When CoRuIr<sub>2</sub> (space group I4/mmm, No. 139) is calculated with DFT-r2SCAN, the ε<sub>2</sub>^inter(3 eV) is 21 and the ε<sub>2</sub>^inter(5 eV) is 7.4.
We ran DFT-r2SCAN on Mg<sub>2</sub>Au<sub>6</sub>Sn (space group C2/m, No. 12) and found that its average interband dielectric loss factor ε″ over the 800–2500 nm band is 57.
When Y4SnTeSe2 (space group P2/m) is calculated with r²SCAN+rVV10, the (ρλ)_max (worst transport axis) is 26.3 ×10⁻¹⁶ Ω m².
When BaZnS<sub>2</sub> (space group Pnma, No. 62) is calculated with r²SCAN+rVV10, the EFG V<sub>zz</sub> (Ba) is 2.29 ×10²¹ V/m², the barium electric field gradient (EFG) asymmetry parameter is 0.41, the Ba NQCC (absolute value) is 13.0 MHz, the highest ν<sub>NQR</sub>(Ba) is 6.70 MHz, the EFG V<sub>zz</sub> (Zn) is 2.07 ×10²¹ V/m² and the zinc electric field gradient (EFG) asymmetry parameter is 0.99.
When Na3PaI2Cl6 (space group C2/m) is calculated with r²SCAN+rVV10, the electron effective mass for density of states calculations is 25 m₀, the conduction band effective density of states N<sub>c</sub> at room temperature is 3.2e+21 cm⁻³, the gap to the next-higher conduction band is 0.25 eV, the effective mass of holes is 15 m₀, the valence band DOS mass is 10 m₀ and the N<sub>v</sub> at room temperature is 8.2e+20 cm⁻³.
When YRuSn3 (space group I4mm) is calculated with DFT-r2SCAN, the atomic volume is 24 Å^3/atom.
We ran DFT-r2SCAN on MnRhPtCu (space group F-43m, No. 216) and found that its atomic volume is 14 Å^3/atom.
We ran DFT-r2SCAN on V<sub>5</sub>C<sub>2</sub> (space group C2/c, No. 15) and found that its mean net atomic charge of V from Bader analysis is 0.76 e and its mean net atomic charge of C from Bader analysis is -1.90 e.
We ran r²SCAN+rVV10 on C<sub>22</sub>H<sub>30</sub>N<sub>4</sub>O<sub>12</sub>Zn<sub>3</sub> (space group P-1, No. 2) and found that its m<sub>h</sub>* (∥ a) is 2.9 m₀.
When La<sub>2</sub>ZnIn<sub>2</sub> (space group C2/m, No. 12) is calculated with DFT-r2SCAN, the number of electrons in occupied 5d states per La atom is 2.2, the lanthanum 5d band centre (filled states only, Fermi level at zero) is -1.51 eV, the number of electrons in occupied 4f states per La atom is 0.1, the lanthanum 4f band centre (filled states only, Fermi level at zero) is -0.94 eV, the number of electrons in occupied 3d states per Zn atom is 9.9 and the zinc 3d band centre (filled states only, Fermi level at zero) is -7.15 eV.
We ran r²SCAN+rVV10 on CuC<sub>6</sub>N<sub>2</sub>H<sub>4</sub>SCl (space group Ima2, No. 46) and found that its valence band DOS mass is 7.2 m₀, its N<sub>v</sub> at room temperature is 4.9e+20 cm⁻³ and its energy separation between the two highest valence bands is 0.00 eV.
We ran DFT-r2SCAN on CaPt<sub>7</sub>Bi<sub>2</sub>P<sub>2</sub> (space group I4/mmm, No. 139) and found that its ε<sub>2</sub>^inter(0.5 eV) is 67, its ε<sub>2</sub>^inter(0.75 eV) is 37, its ε<sub>2</sub>^inter(1 eV) is 42, its ε<sub>2</sub>^inter(1.25 eV) is 41, its ε<sub>2</sub>^inter(1.5 eV) is 34 and its ε<sub>2</sub>^inter(2 eV) is 25.